DFT results

Within r2SCAN, IrMnY in Imma is found to have a log moment slope with log volume of 0.91 and a hydrostatic bulk modulus of 126 GPa.